Simulation summary

Within r²SCAN, an O atom (bonded to 2 In and 2 Zn; 2.82 Å from the defect) at an O vacancy (charge 0; the missing O was bonded to 1 Ga and 3 Zn; nearest metals Ga at 1.6 Å, Zn at 1.7 Å, Zn at 2.5 Å, Zn at 2.6 Å and Zn at 3.7 Å) in amorphous InGaZnO$_4$ with a low mass density of 5.24 g cm⁻³ (remark: such values missed their lab check; a learned potential made the glass) is found to have a ¹⁷O QCC (C_Q) of 3.51 MHz and a quadrupolar asymmetry parameter η$_Q$ of 0.52.
Within HSE06 on r2SCAN geometries, an O atom (bonded to 1 In and 3 Zn; 3.79 Å from the defect) at an O vacancy holding one H (charge +1; as H on metal; the missing O was bonded to 1 In, 1 Ga and 2 Zn; nearest metals Zn at 1.9 Å, Ga at 1.9 Å, In at 2.2 Å, Zn at 2.4 Å and In at 3.4 Å) in amorphous In-Ga-Zn-O (In:Ga:Zn = 1:1:2) (remark: such values missed their lab check; a learned potential made the glass; the sign means little, as η is near 1) is found to have a ¹⁷O QCC (C_Q) of -2.88 MHz.
Within r²SCAN, an O atom (bonded to 4 Ga; 3.38 Å from the defect) at interstitial H (charge -1; as a hydroxyl; nearest metals Ga at 2.4 Å, Ga at 2.6 Å, Ga at 2.7 Å, Ga at 2.8 Å and Ga at 2.9 Å) in amorphous Ga2O3 (remark: such values missed their lab check; a learned potential made the glass; metals trap two of the electrons, and in HSE06 such forms are almost never as stable as charge +1; includes a lasting rearrangement of the glass; the sign means little, as η is near 1) is found to have a ¹⁷O QCC (C_Q) of 1.12 MHz and a quadrupolar asymmetry parameter η$_Q$ of 0.99.
Within r²SCAN, an O atom (bonded to 2 Ga and 2 Zn at 1.85 to 2.13 Å) in amorphous In-Ga-Zn oxide (In:Ga:Zn = 1:3:6) (defect-free, quenched sample 1) (remark: such values missed their lab check; a learned potential made the glass) is found to have a ¹⁷O QCC (C_Q) of -3.62 MHz and a quadrupolar asymmetry parameter η$_Q$ of 0.24.
An O atom (bonded to 3 In and 1 Zn at 1.89 to 2.39 Å) in amorphous ternary oxide containing indium and zinc in a mole ratio of 1 to 1 (quenched, defect-free, sample ID 4) was studied in r2SCAN with semicore states (remark: such values missed their lab check; a learned potential made the glass), where its ¹⁷O QCC (C_Q) equals 2.36 MHz.
Within HSE06 on r2SCAN geometries, an O atom (bonded to 1 In and 3 Zn; 2.74 Å from the defect) at an O vacancy (charge 0; the missing O was bonded to 1 In, 1 Ga and 2 Zn; nearest metals Zn at 1.5 Å, Ga at 1.7 Å, In at 1.9 Å, Zn at 2.6 Å and Zn at 3.6 Å) in amorphous In-Ga-Zn-O (In:Ga:Zn = 2:1:2) (remark: such values missed their lab check; a learned potential made the glass) is found to have a ¹⁷O QCC (C_Q) of 2.33 MHz.
Within r²SCAN, an O atom (bonded to 2 In and 2 Zn; 3.36 Å from the defect) at interstitial H (charge -1; as H on metal; nearest metals Zn at 1.8 Å, In at 1.8 Å, Ga at 2.3 Å, Zn at 2.6 Å and In at 3.5 Å) in amorphous In-Ga-Zn-O (In:Ga:Zn = 3:1:2) (remark: such values missed their lab check; a learned potential made the glass; usually not the lowest form at this charge) is found to have a ¹⁷O QCC (C_Q) of -2.25 MHz and a quadrupolar asymmetry parameter η$_Q$ of 0.09.
Within LAK on r2SCAN geometries, an O atom (bonded to 3 Ga; 2.85 Å from the defect) at an O vacancy holding two H (charge +2; as one H on metal and a hydroxyl; the missing O was bonded to 1 In, 1 Ga and 2 Zn; nearest metals Ga at 1.7 Å, Zn at 2.1 Å, Zn at 2.3 Å, In at 2.8 Å and Ga at 3.5 Å) in amorphous In-Ga-Zn-O (In:Ga:Zn = 1:3:2) (remark: such values missed their lab check; a learned potential made the glass) is found to have a ¹⁷O QCC (C_Q) of 5.82 MHz.
An O atom (bonded to 1 Ga and 3 Zn; 3.81 Å from the defect) at an O vacancy holding one H (charge -1; as H on metal; the missing O was bonded to 4 Zn; nearest metals Zn at 1.9 Å, Zn at 2.1 Å, Zn at 2.1 Å, Zn at 2.8 Å and Zn at 3.0 Å) in amorphous In-Ga-Zn-O (In:Ga:Zn = 1:1:4) was studied in LAK on r2SCAN geometries (remark: such values missed their lab check; a learned potential made the glass; it may ionize in a larger cell; metals trap two of the electrons, and in HSE06 such forms are almost never as stable as charge +1), where its ¹⁷O QCC (C_Q) equals -1.41 MHz.
An O atom (bonded to 3 In at 2.07 to 2.10 Å) in amorphous In-Ga-Zn-O (In:Ga:Zn = 4:1:1) (quenched, defect-free, sample ID 1) was studied in HSE06 on r2SCAN geometries (remark: such values missed their lab check; a learned potential made the glass), where its ¹⁷O QCC (C_Q) equals 5.73 MHz.
An O atom (neighbours In at 2.05 Å (which has 5 O), In at 2.11 Å (5 O), In at 2.14 Å (4 O); 3.02 Å from the defect) at an O vacancy (charge 0; the missing O was bonded to 1 In and 2 Ga; nearest metals In at 1.6 Å, Ga at 1.7 Å, Ga at 2.9 Å, In at 3.1 Å and Zn at 3.4 Å) in amorphous In-Ga-Zn-O (In:Ga:Zn = 1:2:1) was studied in HSE06 on r2SCAN geometries (remark: such values missed their lab check; a learned potential made the glass; includes a lasting rearrangement of the glass), where its ¹⁷O QCC (C_Q) equals 6.35 MHz and its quadrupolar asymmetry parameter η$_Q$ equals 0.44.
An O atom (bonded to 3 In and 1 Ga; 2.51 Å from the defect) at interstitial H (charge +1; as a hydroxyl; nearest metals Ga at 2.4 Å, In at 2.6 Å, In at 2.9 Å, In at 2.9 Å and In at 3.1 Å) in amorphous In-Ga-Zn-O (In:Ga:Zn = 3:2:1) was studied in HSE06 on r2SCAN geometries (remark: such values missed their lab check; a learned potential made the glass; includes a lasting rearrangement of the glass), where its ¹⁷O QCC (C_Q) equals 2.38 MHz.